{"formula": "Ta3GeB", "sg": "Cmcm, No. 63", "xc": "DFT-r2SCAN", "elastic tensor component C44 [GPa]": 124, "elastic tensor component C55 [GPa]": 133, "elastic tensor component C66 [GPa]": 163}